r²SCAN+rVV10 gives 2H-WS2 (P6_3/mmc, #194) an effective mass of electrons of 0.57 mₑ. DFT (r2SCAN) gives cuprite Cu2O (under biaxial strain of -1.2% in the (001) plane) an effective mass of electrons of 0.92 mₑ. Experiment gives unstrained Cu2O (Pn-3m) an electron mass of 0.99 m_e. DFT-PBE gives SbFeO3 (R3c) an effective mass of electrons of 5.39 mₑ. DFT-PBE gives HfZrTi2O8 (hafnium zirconium titanium oxide) (C222, #21) (under biaxial strain of +3% in the (001) plane) (remark: doubtful) an effective mass of electrons of 0.88 mₑ. revTPSS predicts that LaYAl2O6 (lanthanum yttrium aluminum oxide) (Imm2, #44) has an effective mass of electrons of 0.72 mₑ. GFN1-xTB (tight binding) predicts that ordered Zr0.25Ti0.75O2 (P-4m2, #115) has an effective mass of electrons of 1.15 mₑ. DFT-PBEsol gives CsReSe4 (I41/amd) an effective mass of electrons of 0.73 mₑ. DFT (LDA) predicts that ScBN2 (R3m, #160) has an effective mass of electrons of 1.27 mₑ.